* PtTeSe (P3m1, trigonal): GGA-PBEsol DOS within ~0.4 eV of E$_{F}$ 0.325 states/eV per atom
* WMoS$_{2}$Te$_{2}$ (P3m1, trigonal): PBE+D3(BJ) crystallographic density D$_{x}$ 8.152 g/cc, mean distance to the closest neighbouring atom 2.519 Å, unit cell dimension a 3.318 Å, c lattice constant 12.80 Å, mean nearest-neighbour (NN) distance of sulfur for a coordination number of 3 2.420 Å